Simulation summary

crystal  symmetry  system  theory  remark  result
MgLaAgSi2  I-4m2  (100) surface, 8.5 Å film  DFT (LDA)  -  density of states within about 0.2 eV of the Fermi energy 0.600 states/eV per atom
Pt5NiGeSi2 (010)  No. 38  11.5 Å film  DFT-r2SCAN  -  density of states within about 0.2 eV of the Fermi energy 0.245 states/eV per atom
Sc3Sb2S (11-20)  No. 164  7.8 Å film  v2-sregTM  -  density of states within about 0.2 eV of the Fermi energy 0.467 states/eV per atom
FeCo2Al8 (001)  No. 71  15.9 Å film  DFT-r2SCAN  not the ground state  density of states within about 0.2 eV of the Fermi energy 0.284 states/eV per atom; spin polarization near the Fermi level 27.05 %; largest single-site spin moment (m_max) 1.483 μ_B
Ti2GaC  R-3m  (11-20) surface, 6.1 Å film  DFT-HSE06  -  density of states within about 0.2 eV of the Fermi energy 0.556 states/eV per atom
TiRuSi  Pnma  (100) surface, 9.0 Å film  DFT-HSE06  -  density of states within about 0.2 eV of the Fermi energy 0.434 states/eV per atom
Nb2Co3Ge (10-10)  No. 194  4.2 Å film  DFT-PBEsol  -  density of states within about 0.2 eV of the Fermi energy 1.342 states/eV per atom
IrZnIn2 (0001)  No. 194  8.6 Å film  HSE12  -  density of states within about 0.2 eV of the Fermi energy 0.347 states/eV per atom
Pd2AsTe  -  (11-20) surface slab, about 8 Å thick  HSE12s  -  density of states within about 0.2 eV of the Fermi energy 0.358 states/eV per atom
SrAg2SbAs  No. 129  -  DFT-PBEsol  doubtful  density of states within about 0.2 eV of the Fermi energy 0.403 states/eV per atom
Ta2VC2  -  (11-20) surface slab, about 9 Å thick (on the ordered crystal's own axes), with Nb for the outermost Ta  DFT-r2SCAN  -  density of states within about 0.2 eV of the Fermi energy 0.450 states/eV per atom; spin polarization near the Fermi level 12.58 %; largest single-site spin moment (m_max) 0.252 μ_B
CoPt2 (110)  No. 139  7.6 Å film  DFT-r2SCAN  -  density of states within about 0.2 eV of the Fermi energy 0.921 states/eV per atom; spin polarization near the Fermi level -44.00 %; largest single-site spin moment (m_max) 2.299 μ_B
CoPd2Al3  P4/mmm  -  N12  -  density of states within about 0.2 eV of the Fermi energy 0.401 states/eV per atom; spin polarization near the Fermi level 13.21 %; largest single-site spin moment (m_max) 0.394 μ_B
MnGaAl2 (100)  No. 139  7.5 Å film  SOGGA  -  density of states within about 0.2 eV of the Fermi energy 0.587 states/eV per atom; spin polarization near the Fermi level -18.68 %; largest single-site spin moment (m_max) 3.249 μ_B
AgAl3 (100)  No. 59  5.8 Å film  DFT-PBEsol  -  density of states within about 0.2 eV of the Fermi energy 0.301 states/eV per atom
UPt3 (0001)  No. 194  9.9 Å film  DFT-PBEsol  -  density of states within about 0.2 eV of the Fermi energy 1.764 states/eV per atom; spin polarization near the Fermi level 79.30 %; largest single-site spin moment (m_max) 1.604 μ_B
Au6In2Sn  C2/m  (100) surface, 8.7 Å film  BEEF-vdW  doubtful  density of states within about 0.2 eV of the Fermi energy 0.321 states/eV per atom
LaPtAs (11-20)  No. 187  10.8 Å film  r2SCAN+rVV10  -  density of states within about 0.2 eV of the Fermi energy 0.321 states/eV per atom
NiFe  -  (110) surface slab, about 9 Å thick ({100} on the underlying cubic axes), with Ru for the outermost Fe  DFT-PBEsol  -  density of states within about 0.2 eV of the Fermi energy 1.340 states/eV per atom; spin polarization near the Fermi level 5.67 %; largest single-site spin moment (m_max) 2.619 μ_B
ZrTa5C6 (010)  No. 65  20.1 Å film  DFT-PBEsol  -  density of states within about 0.2 eV of the Fermi energy 0.321 states/eV per atom
ZrCoC (10-10)  No. 189  20.6 Å film  DFT-PBEsol  -  density of states within about 0.2 eV of the Fermi energy 0.640 states/eV per atom; spin polarization near the Fermi level 13.97 %; largest single-site spin moment (m_max) 0.571 μ_B
Sc3As2S  -  (010) surface slab, about 8 Å thick, with Al for the outermost Sc  DFT-PBEsol  -  density of states within about 0.2 eV of the Fermi energy 0.190 states/eV per atom
NbMnRuIr (110)  No. 216  8.7 Å film  vdW-DF  -  density of states within about 0.2 eV of the Fermi energy 0.770 states/eV per atom; spin polarization near the Fermi level 21.78 %; largest single-site spin moment (m_max) 3.785 μ_B
Ta6W5Ru (001)  No. 71  20.3 Å film  N12  doubtful  density of states within about 0.2 eV of the Fermi energy 0.632 states/eV per atom
Y3RhNi (010)  No. 11  7.9 Å film  DFT-PBEsol  -  density of states within about 0.2 eV of the Fermi energy 0.879 states/eV per atom
Cr3Fe3GeAs2  P-62m  -  DFT-r2SCAN  doubtful: it relaxed to a cell whose proportions differ from the given one's by over 8%  density of states within about 0.2 eV of the Fermi energy 0.651 states/eV per atom; spin polarization near the Fermi level -53.57 %; largest single-site spin moment (m_max) 3.148 μ_B
Sc4GaGeC2 (11-20)  No. 187  4.9 Å film  DFT-r2SCAN  -  density of states within about 0.2 eV of the Fermi energy 0.180 states/eV per atom
ZrAuGa  Pnma  (110) surface, 5.2 Å film  DFT-r2SCAN  -  density of states within about 0.2 eV of the Fermi energy 0.526 states/eV per atom
Pt4AgCu5  -  (101) surface slab, about 8 Å thick ({501} on the underlying tetragonal axes)  DFT-PBEsol  -  density of states within about 0.2 eV of the Fermi energy 0.804 states/eV per atom
AuAgSn2  P21/m  -  DFT-HSE06  -  density of states within about 0.2 eV of the Fermi energy 0.368 states/eV per atom
La3IrSn3Ge2 (10-10)  No. 189  13.2 Å film  BLYP  doubtful: the cells may differ in a second way, such as a distortion that only some of them made, so their differences needn't come from the stated change  density of states within about 0.2 eV of the Fermi energy 0.448 states/eV per atom
Ca4Au5In (110)  No. 123  10.1 Å film  DFT-r2SCAN  doubtful  density of states within about 0.2 eV of the Fermi energy 0.645 states/eV per atom